Computed values

[PBE+D3(BJ)] CuBiSCl2 (space group No. 63), As substituting for S, substituted fraction x = 1/6: substitution energy E_sub = 1.60 eV
[GGA-PBEsol] zincblende Si0.5Ge0.5, Sb substituting for Ge, substituted fraction x = 1/16: substitution energy E_sub = 1.05 eV
[PET-OMAD-S (machine-learned potential)] half-Heusler lithium zinc nitride, Cd substituting for Li, substituted fraction x = 1/16: substitution energy E_sub = 3.61 eV
[PET-OMat-S+D3(BJ) (machine-learned potential)] ordered Ga0.5Al1.5O3 (space group No. 146), Sn substituting for Ga, substituted fraction x = 1/4: substitution energy E_sub = 2.47 eV
[MACE-MPA-0 (machine-learned potential)] ordered Mg0.4Zn0.6O (space group No. 8), Al substituting for Zn (site 3 of 3), substituted fraction x = 1/9: substitution energy E_sub = -2.76 eV
[MACE-MPA-0 (machine-learned potential)] InAlS3 (space group R3c), Sn substituting for In, 1 in 6: substitution energy E_sub = 0.69 eV
[GGA-PBEsol] zincblende boron antimonide, C substituting for B, substituted fraction x = 1/27: substitution energy E_sub = 2.19 eV
[r2SCAN+D4] LiAuS (space group No. 70), Zn substituting for Li, substituted fraction x = 1/8: substitution energy E_sub = 3.00 eV
[GGA-PBEsol] InAlO3 (space group No. 155), Sn substituting for In, substituted fraction x = 1/8: substitution energy E_sub = 1.33 eV
[GGA-PBEsol] H-phase Ti2AlC, Zr substituting for Ti, substituted fraction x = 1/16: substitution energy E_sub = 0.42 eV
[optB88-vdW] orthorhombic ruthenium diboride, Co substituting for Ru, substituted fraction x = 1/16 (remark: doubtful: it includes the strain energy of another functional's geometry): substitution energy E_sub = 0.69 eV
[GGA-PBE] Nb6AsP5 (space group Cm), Zr substituting for Nb (site 4 of 6), 1 in 18: substitution energy E_sub = -0.32 eV
[LDA] CoNi3Si8 (space group No. 47), Mn substituting for Ni (site 1 of 2), substituted fraction x = 1/6 (remark: doubtful: it includes the strain energy of another functional's geometry): substitution energy E_sub = 0.35 eV
[r²SCAN] Y2TaNbO8 (space group C2), P substituting for O (site 1 of 4), 1 in 16: substitution energy E_sub = 7.70 eV
[r²SCAN] Sr3P4 (space group No. 9), Si substituting for P (8-fold site), substituted fraction x = 1/16: substitution energy E_sub = 1.25 eV
[LDA] LiAg7 (space group No. 225), Au substituting for Ag (next to 12 Ag), substituted fraction x = 1/28: substitution energy E_sub = -0.19 eV
[GGA-PBEsol] LaYPd5Zn5 (space group No. 156), Al substituting for Zn (site 3 of 3), substituted fraction x = 1/15: substitution energy E_sub = -0.19 eV
[r²SCAN] alpha-tin, substitutional Ga impurity, substituted fraction x = 1/32 (remark: doubtful): substitution energy E_sub = -0.07 eV
[GGA-PBEsol] Ge2Sn3 (space group C2/m), Bi substituting for Ge (site 1 of 2), 1 in 12: substitution energy E_sub = 0.15 eV
[r2SCAN+rVV10] ordered Hg0.5Zn0.5S (space group No. 156), As substituting for S (site 1 of 6), substituted fraction x = 1/18: substitution energy E_sub = 1.84 eV
[r²SCAN] Cu3Al4 (space group C2/m), Cd substituting for Al (next to 5 Al and 7 Cu), 1 in 20 (remark: doubtful: it includes the strain energy of another functional's geometry): substitution energy E_sub = 0.70 eV
[PET-OMat-S (machine-learned potential)] stannite CZGSe, Mn substituting for Cu, substituted fraction x = 1/8: substitution energy E_sub = 0.06 eV
[AM05] Ti3SeS2 (space group No. 187), Hf substituting for Ti (next to 3 S and 3 Se), substituted fraction x = 1/12 (remark: doubtful: it includes the strain energy of another functional's geometry): substitution energy E_sub = 0.09 eV
[PET-OMat-S (machine-learned potential)] TaMoS4 (space group No. 187), Nb substituting for Mo, substituted fraction x = 1/4 (remark: doubtful: it includes the strain energy of another functional's geometry): substitution energy E_sub = -0.67 eV